Calculated properties

We ran r2SCAN on a Zn atom (neighbours O at 1.89, 1.95, 2.09 and 2.14 Å; nearest metal Zn at 2.73 Å) in amorphous In-Ga-Zn oxide (In:Ga:Zn = 1:1:4) (defect-free, quenched sample 5) (remark: not checked against measurements; a learned potential made the glass) and found that its initial-state contribution to the Zn 1s binding energy shift from the average over Zn atoms in the defect-free film is 0.34 eV. When a Zn atom (bonded to 5 O; 3.90 Å from the defect) at an O vacancy (charge 0; the missing O was bonded to 2 Ga and 1 Zn; nearest metals Ga at 1.5 Å, Ga at 1.5 Å, Zn at 2.1 Å, Zn at 3.0 Å and Zn at 3.4 Å) in amorphous Ga-Zn oxide (Ga:Zn = 1:5) is calculated with r2SCAN (remark: not checked against measurements; a learned potential made the glass; with the core hole its sign may differ), the initial-state contribution to the Zn 1s binding energy shift from the average over Zn atoms in the defect-free film is -0.22 eV and the Zn 1s binding energy shift without final-state effects, relative to the same atom in the absence of the defect is -0.09 eV. When a Zn atom (bonded to 4 O; 2.44 Å from the defect) at an O vacancy holding two H (charge +2; as one H on metal and a hydroxyl; the missing O was bonded to 4 In; nearest metals In at 2.2 Å, In at 2.2 Å, In at 2.5 Å, Zn at 3.0 Å and In at 3.1 Å) in amorphous In-Ga-Zn oxide (In:Ga:Zn = 2:1:3) is calculated with r2SCAN (remark: not checked against measurements; a learned potential made the glass; includes a lasting rearrangement of the glass; without the cell's charged background, about 0.2 eV higher per unit of positive charge; with the core hole its sign may differ), the initial-state contribution to the Zn 1s binding energy shift from the average over Zn atoms in the defect-free film is 0.02 eV and the Zn 1s binding energy shift without final-state effects, relative to the same atom in the absence of the defect is 0.15 eV. When a Zn atom (with a share of the trapped electrons; neighbours O at 2.06, 2.09 and 2.10 Å; nearest metal Ga at 2.41 Å; 1.31 Å from the defect) at an O vacancy (charge 0; the missing O was bonded to 2 Ga and 1 Zn; nearest metals Zn at 1.3 Å, Ga at 1.6 Å, Ga at 2.8 Å, Ga at 3.2 Å and Ga at 3.5 Å) in amorphous Ga-Zn oxide (Ga:Zn = 2:1) is calculated with r2SCAN (remark: not checked against measurements; a learned potential made the glass; includes a lasting rearrangement of the glass; with the core hole its sign may differ), the initial-state contribution to the Zn 1s binding energy shift from the average over Zn atoms in the defect-free film is 1.11 eV and the Zn 1s binding energy shift without final-state effects, relative to the same atom in the absence of the defect is 0.68 eV. We ran r2SCAN on a Zn atom (bonded to 4 O; 3.10 Å from the defect) at interstitial H (charge -1; as a hydroxyl; nearest metals Zn at 2.5 Å, In at 2.8 Å, Zn at 2.9 Å, Zn at 3.1 Å and In at 3.1 Å) in amorphous indium-zinc oxide (1:2 In:Zn) (remark: not checked against measurements; a learned potential made the glass; it may ionize in a larger cell; metals trap two of the electrons, and in HSE06 such forms are almost never as stable as charge +1; without the cell's charged background, about 0.2 eV higher per unit of positive charge; with the core hole its sign may differ) and found that its initial-state contribution to the Zn 1s binding energy shift from the average over Zn atoms in the defect-free film is -0.03 eV and its Zn 1s binding energy shift without final-state effects, relative to the same atom in the absence of the defect is 0.41 eV. When a Zn atom (neighbours O at 1.95, 1.95 and 2.05 Å; H at 1.75 Å; nearest metal Zn at 2.86 Å; 1.75 Å from the defect) at interstitial H (charge -1; as H on metal; nearest metals Zn at 1.7 Å, Zn at 1.8 Å, Zn at 1.9 Å, Zn at 2.6 Å and Zn at 3.3 Å) in amorphous gallium-zinc oxide (1:2 Ga:Zn) is calculated with r2SCAN (remark: not checked against measurements; a learned potential made the glass; usually not the lowest form at this charge; without the cell's charged background, about 0.2 eV higher per unit of positive charge; with the core hole its sign may differ), the initial-state contribution to the Zn 1s binding energy shift from the average over Zn atoms in the defect-free film is 0.69 eV and the Zn 1s binding energy shift without final-state effects, relative to the same atom in the absence of the defect is 0.49 eV. We ran r2SCAN on a Zn atom (neighbours O at 1.97, 2.01 and 2.03 Å; H at 1.67 Å; nearest metal Zn at 2.67 Å; 1.67 Å from the defect) at an O vacancy holding one H (charge +1; as H on metal; the missing O was bonded to 4 Zn; nearest metals Zn at 1.9 Å, Zn at 2.0 Å, Zn at 2.2 Å, Zn at 2.3 Å and Zn at 2.7 Å) in amorphous In-Zn oxide (In:Zn = 1:5) (remark: not checked against measurements; a learned potential made the glass; without the cell's charged background, about 0.2 eV higher per unit of positive charge; with the core hole its sign may differ) and found that its initial-state contribution to the Zn 1s binding energy shift from the average over Zn atoms in the defect-free film is 0.68 eV and its Zn 1s binding energy shift without final-state effects, relative to the same atom in the absence of the defect is 0.67 eV.